First-principles data

ordered KBr₀.₅Cl₀.₅ (#166) | r²SCAN | net magnetization 0.00 μB per atom
α-Ta2C (P-3m1), neutral C vacancy, C-rich | r²SCAN | defect formation energy 3.52 eV